bare Mo(110) versus dried amorphous SiO2, with strained, exposed Si and 1.4 free OH per nm², initial uptake of MoO2Cl2 after the inhibitor (dimethylamino)trimethylsilane (100 Pa; a full layer wherever it stays), under 10 Pa of precursor; transition-state theory on r2SCAN+rVV10 (no better than guessing on published processes) (remark: this method missed its lab check on sticking probabilities; first steps on ideal surfaces, not a film's selectivity; one patch of a glass that a learned potential made; the slab has a lower form; this approach missed its lab check on selectivity; uptake on Mo(110) may be too high); log10 of the uptake rate on Mo(110) over that on dried SiO2 (250 °C): 4.6